First-principles data

H loss from H2O* to give OH* and H* on the Si-terminated (112) facet of tetragonal-phase MoSi2 already carrying 12.1 O adatoms per nm², in-plane cell area 1.24 nm²
functional: optB88-vdW//rev-vdW-DF2
remark: the same calculation in rev-vdW-DF2 missed its lab check on clean surfaces' barriers; the surface itself rearranges; the layer rearranges into a higher form than its reference, and a lower one may exist; the layer has a lower arrangement that the search missed; may include a further rebuilding of the surface
reverse activation barrier from the separately adsorbed products: 1.54 eV

bare W(110), reaction [C5H14NSi]* + AlMe2(OiPr) → Me* + [C5H14NSi]AlMe(OiPr)* (AlMe2(OiPr) = isopropoxodimethylaluminium) at a full inhibitor layer of (dimethylamino)trimethylsilane (bound by SiMe3(NMe2) → SiC5H14N* + ½ H2; 2.0 per nm²), 1.48 nm² cell, gas at 10 Pa
functional: transition-state theory on r2SCAN+rVV10
remark: not checked against measurements; no saddle was found; other bonds change too; the product can fall back, so it assumes a further step that takes 1 s; the products lie above the transition state; with estimated vibrations
log10 of the net rate per site in s⁻¹, ignoring competing reactions (150 °C): -9.8
log10 of the net rate per site in s⁻¹, ignoring competing reactions (250 °C): -11.0
log10 of the net rate per site in s⁻¹, ignoring competing reactions (350 °C): -11.7

F⁻-mediated aqueous Si–N bond hydrolysis in the SiF3-NHSiH3 cluster model of SiN_x, explicit solvation by 3 further H2O, 1 mol dm⁻³ etchant, by an associative mechanism
functional: ωB97M-V/SMD//B3LYP-D4
remark: this method missed its lab check
electronic energy of the third intermediate relative to the separated reactants (adduct): -134.4 kJ/mol
electronic energy of the fourth transition state relative to the separated reactants (Si-F breaks): -58.9 kJ/mol
electronic energy of the fourth intermediate relative to the separated reactants (adduct): -85.5 kJ/mol
electronic energy of the fifth transition state relative to the separated reactants (Si-O forms): -72.1 kJ/mol
electronic energy of the fifth intermediate relative to the separated reactants (adduct): -96.2 kJ/mol
electronic energy of the sixth transition state relative to the separated reactants (Si-N breaks and H transfer): -75.2 kJ/mol

amorphous TiO2 with 4.1 OH per 100 Å² of surface, reaction [C4H9S]* + Ru(tmm)(CO)3 → [C4H9S]Ru(tmm)(CO)2* + CO (Ru(tmm)(CO)3 = tricarbonyl(trimethylenemethane)ruthenium) at a full inhibitor layer of butanethiol (bound by BuSH + OH* → C4H9S* + H2O; 2.7 per nm²), less one molecule per cell,, supercell area 1.46 nm², p_gas = 10 Pa
functional: transition-state theory on r2SCAN+rVV10
remark: not checked against measurements; one patch of a glass that a learned potential made; with estimated vibrations
Arrhenius activation energy of desorption of the gaseous product (250 °C): 0.18 eV
log10 of the prefactor of desorption of the gaseous product in s⁻¹ (250 °C): 14.3
log10 of the rate constant of desorption of the gaseous product in s⁻¹ (250 °C): 12.6

the reaction Ta(HBr)(NH2)* → Ta(NH2)* + HBr* on N-terminated ε-TaN(10-11)
functional: harmonic transition-state theory on rev-vdW-DF2
remark: this method missed its lab check on barriers
log10 of the forward rate constant in s⁻¹ (200 °C): 8.0
log10 of the forward rate constant in s⁻¹ (300 °C): 9.0
log10 of the forward rate constant in s⁻¹ (400 °C): 9.6
log10 of the backward rate constant in s⁻¹ (300 °C, per site at unit coverages): 7.9

In-substituted β-Ga2O3 (C2/m, In on Ga sites, In/(In+Ga) = 4.17 at.%, 1.6×10²¹ cm⁻³), ordered array of neutral impurities, 6 nearest-neighbor O, pure host's r2SCAN lattice, local symmetry Cs, spin-orbit coupling neglected
functional: LAK on r2SCAN geometries
remark: the same calculation in HSE06 missed its lab check
calculated change in the band gap on doping (between the host-like band edges): 0.034 eV

ZnCl* + * → Zn* + Cl* on Rh(111), with * a surface site
functional: r2SCAN+rVV10//rev-vdW-DF2
remark: this method puts whole depositions too far uphill; the slab's lower magnetic state isn't used
reaction energy (each species adsorbed separately): -0.23 eV

(0001) surface of ruthenium with every fcc hollow occupied by one hydrogen atom, N atom (in C10H31N5Ta, which has no bond to the surface; bonded to H, 2 C and Ta) of reacted Ta(NMe2)5 (turned into C10H31N5Ta (with H from the slab, with no bond to the surface)), coverage 0.99 × 10¹⁴ cm⁻²
functional: r2SCAN ΔSCF on r2SCAN+rVV10 geometries
remark: not checked against measurements; other products may be lower; the hole is probably overscreened in this small cell; a charge-transfer final state, so the main line may lie higher
core-level N 1s binding-energy shift (relative to N bonded to 2 C and Ta in gaseous Ta(NMe2)5, the mean over its unlike such atoms, after adding the adsorbate-free surface's work function): 2.94 eV
final-state (screening) part of the N 1s shift (relative to N bonded to 2 C and Ta in gaseous Ta(NMe2)5, the mean over its unlike such atoms, after adding the adsorbate-free surface's work function): -0.99 eV